Computed values

When Pd5Rh(110) surface (P4/mmm, tetragonal) (thickness t = 3.9 Å) is calculated with r2SCAN meta-GGA, the work function Φ is 5.05 eV.